Within r2SCAN, orthorhombic Ta2MgS4 [Pnnm] is found to have a net moment of 0.00 μB per atom.
Within r2SCAN, MgSiAs2 [Pna21] is found to have a net moment of 0.00 μB per atom.